Simulation summary

TaRhPt (Ama2) was studied in r2SCAN meta-GGA, where its density equals 17.00 g/cm³, its energy above competing phases equals 61 meV/atom, its cohesive energy equals 7.02 eV/atom and its states at Fermi level equals 0.54 per eV per atom.
Ca6 Rh1 (R3̄, no. 148) was studied in r2SCAN+rVV10, where its formation energy equals -0.15 eV per atom.